Relaxed structures from a DFT study of Be on In's site next to Si on In's site in InP (F-43m)

They can include metastable forms, forms that only their symmetry keeps from distorting, and reference structures, such as a clean host or a free molecule. Many lattices were held, and may come from another functional. Learned potentials proposed many of the starting structures, and made any amorphous part.

A supercell with the defect (1 Be, 30 In, 32 P and 1 Si atoms), relaxed in r2SCAN:
64
Lattice="0 0 11.8134 0 11.8135 0 -11.8135 0 0" pbc="T T T"
In -0.034 0.03 0.03
In -2.933 2.918 0.029
In -8.85 2.95 0.004
In -2.999 8.901 0.029
In -5.875 11.785 0.035
P -10.303 1.453 1.506
P -7.342 4.374 1.518
P -1.478 4.434 1.481
P -10.357 7.41 1.49
P -4.444 7.393 1.495
P -7.388 10.342 1.49
P -4.289 1.334 1.636
P -1.641 10.476 1.642
In -0.028 2.914 2.925
In -8.785 0.029 3.031
In -8.856 5.901 2.965
In -2.958 5.916 2.958
In -0.03 8.898 2.989
In -5.853 8.954 2.982
Si -3.002 11.803 3.009
In -5.899 2.855 3.063
P -1.625 1.34 4.298
P -10.337 4.371 4.437
P -4.43 4.434 4.431
P -7.354 7.417 4.422
P -1.492 7.395 4.446
P -10.319 10.341 4.434
P -4.427 10.622 4.42
P -7.214 1.306 4.61
In -2.988 8.954 5.848
Be -5.866 0.047 5.888
In -8.797 2.885 5.886
In -3.059 2.862 5.897
In -11.812 5.893 5.908
In -5.91 5.919 5.908
In -8.786 8.927 5.931
In -0.034 11.785 5.877
P -4.601 1.326 7.225
P -7.204 10.51 7.195
P -1.513 4.378 7.348
P -10.357 1.465 7.357
P -7.382 4.425 7.382
P -10.317 7.406 7.369
P -4.425 7.424 7.357
P -1.492 10.342 7.389
In -3.029 0.037 8.785
In -5.892 2.893 8.801
In -0.006 2.952 8.847
In -5.945 8.934 8.783
In -8.793 11.794 8.79
In -8.858 5.916 8.851
In -2.963 5.91 8.851
In -11.812 8.869 8.858
P -1.504 1.461 10.309
P -10.335 4.428 10.337
P -4.432 4.38 10.34
P -7.37 7.407 10.316
P -4.434 10.346 10.317
P -10.338 10.36 10.339
P -7.354 1.463 10.359
P -1.49 7.413 10.362
In -5.915 5.895 11.81
In -0.001 5.918 11.809
In -8.862 8.871 11.807

A supercell with the defect (1 Be, 30 In, 32 P and 1 Si atoms), relaxed in HSE06:
64
Lattice="0 0 11.8134 0 11.8135 0 -11.8135 0 0" pbc="T T T"
In -0.034 0.032 0.03
In -8.849 2.949 0.004
In -2.93 2.919 0.029
In -2.999 8.899 0.031
In -5.874 11.784 0.035
P -10.303 1.453 1.506
P -7.343 4.375 1.518
P -1.479 4.435 1.481
P -10.358 7.409 1.489
P -4.445 7.394 1.497
P -7.388 10.343 1.49
P -4.289 1.336 1.633
P -1.639 10.475 1.64
In -0.028 2.914 2.924
In -8.785 0.028 3.032
In -8.856 5.9 2.965
In -2.959 5.916 2.959
In -0.029 8.896 2.99
In -5.855 8.955 2.983
Si -3.003 11.801 3.007
In -5.9 2.854 3.062
P -1.625 1.339 4.297
P -10.339 4.372 4.436
P -4.431 4.434 4.43
P -7.355 7.417 4.422
P -1.493 7.396 4.446
P -10.319 10.341 4.434
P -4.429 10.621 4.423
P -7.214 1.306 4.609
In -2.986 8.955 5.849
Be -5.867 0.048 5.891
In -8.797 2.885 5.884
In -3.06 2.86 5.895
In -5.91 5.919 5.908
In 0.001 5.893 5.909
In -8.785 8.926 5.932
In -0.034 11.783 5.876
P -4.6 1.327 7.227
P -7.206 10.51 7.197
P -1.515 4.378 7.347
P -10.357 1.465 7.355
P -7.382 4.424 7.381
P -10.317 7.406 7.369
P -4.424 7.424 7.356
P -1.49 10.342 7.389
In -3.028 0.035 8.786
In -5.892 2.894 8.802
In -0.006 2.952 8.845
In -5.943 8.933 8.783
In -8.793 11.796 8.79
In -8.857 5.915 8.85
In -2.963 5.911 8.851
In -11.81 8.87 8.86
P -1.504 1.462 10.309
P -10.335 4.427 10.335
P -4.431 4.381 10.34
P -7.37 7.407 10.316
P -4.433 10.345 10.318
P -10.338 10.362 10.34
P -7.353 1.463 10.359
P -1.49 7.414 10.362
In -5.914 5.895 11.811
In 0 5.917 11.808
In -8.862 8.87 11.807

A supercell with the defect (1 Be, 30 In, 32 P and 1 Si atoms), relaxed in PBEsol:
64
Lattice="0 0 11.8134 0 11.8135 0 -11.8135 0 0" pbc="T T T"
In -0.034 0.032 0.03
In -2.932 2.919 0.029
In -8.849 2.951 0.005
In -3 8.902 0.03
In -5.874 11.784 0.036
P -10.3 1.452 1.507
P -7.341 4.373 1.522
P -1.48 4.437 1.48
P -10.357 7.409 1.488
P -4.447 7.395 1.496
P -7.39 10.344 1.492
P -4.292 1.337 1.632
P -1.636 10.473 1.638
In -0.029 2.913 2.922
In -8.782 0.032 3.037
In -8.858 5.9 2.966
In -2.961 5.918 2.958
In -0.03 8.896 2.989
In -5.856 8.955 2.984
Si -3.004 11.802 3.011
In -5.901 2.85 3.066
P -1.623 1.344 4.302
P -10.336 4.368 4.438
P -4.433 4.435 4.429
P -7.355 7.416 4.423
P -1.493 7.393 4.447
P -10.317 10.34 4.435
P -4.439 10.623 4.431
P -7.203 1.294 4.623
In -2.988 8.952 5.849
Be -5.853 0.031 5.888
In -8.794 2.882 5.883
In -3.062 2.861 5.894
In -11.812 5.887 5.911
In -5.911 5.917 5.909
In -8.784 8.925 5.933
In -0.034 11.783 5.875
P -4.606 1.324 7.221
P -7.2 10.517 7.187
P -1.518 4.377 7.348
P -10.357 1.466 7.354
P -7.383 4.424 7.382
P -10.317 7.406 7.368
P -4.429 7.426 7.356
P -1.493 10.343 7.39
In -3.029 0.041 8.784
In -5.892 2.893 8.801
In -0.006 2.953 8.845
In -2.964 5.914 8.85
In -5.948 8.937 8.782
In -8.791 11.797 8.786
In -8.858 5.917 8.85
In -11.809 8.872 8.859
P -1.504 1.463 10.308
P -10.334 4.428 10.336
P -4.432 4.382 10.338
P -7.37 7.409 10.315
P -4.434 10.347 10.314
P -10.334 10.365 10.336
P -7.354 1.463 10.358
P -1.489 7.415 10.361
In -5.916 5.895 11.81
In -0.001 5.917 11.807
In -8.863 8.872 11.806

A supercell with the defect (1 Be, 30 In, 32 P and 1 Si atoms), relaxed in RPBE:
64
Lattice="0 0 11.8134 0 11.8135 0 -11.8135 0 0" pbc="T T T"
In -0.036 0.03 0.034
In -8.85 2.949 0.004
In -2.937 2.918 0.031
In -3 8.904 0.035
In -5.873 11.786 0.037
P -10.298 1.45 1.511
P -7.341 4.37 1.523
P -1.48 4.436 1.481
P -10.359 7.41 1.49
P -4.45 7.396 1.499
P -7.392 10.344 1.491
P -4.288 1.332 1.638
P -1.647 10.481 1.649
In -0.031 2.911 2.925
In -8.777 0.033 3.042
In -8.859 5.9 2.966
In -2.962 5.918 2.958
In -0.034 8.9 2.988
In -5.854 8.962 2.989
Si -3.008 11.805 3.014
In -5.904 2.843 3.066
P -1.628 1.338 4.296
P -10.335 4.365 4.438
P -4.433 4.433 4.428
P -7.355 7.417 4.421
P -1.494 7.395 4.449
P -10.317 10.34 4.435
P -4.442 10.639 4.435
P -7.192 1.283 4.633
In -2.993 8.96 5.844
Be -5.845 0.029 5.881
In -8.789 2.877 5.882
In -3.062 2.857 5.895
In -11.811 5.887 5.911
In -5.91 5.918 5.908
In -8.779 8.931 5.935
In -0.036 11.786 5.874
P -4.613 1.313 7.21
P -7.181 10.527 7.171
P -1.519 4.374 7.348
P -10.357 1.464 7.355
P -7.383 4.424 7.382
P -10.315 7.41 7.367
P -4.425 7.427 7.355
P -1.493 10.343 7.39
In -3.032 0.041 8.78
In -5.89 2.888 8.796
In -0.006 2.951 8.848
In -2.964 5.914 8.85
In -5.949 8.94 8.778
In -8.782 11.793 8.777
In -8.858 5.917 8.85
In -11.809 8.874 8.86
P -1.507 1.46 10.309
P -10.335 4.428 10.337
P -4.433 4.379 10.337
P -7.369 7.411 10.313
P -4.434 10.346 10.315
P -10.333 10.369 10.335
P -7.353 1.461 10.358
P -1.492 7.418 10.363
In -5.917 5.894 11.809
In -0.002 5.918 11.807
In -8.865 8.871 11.805
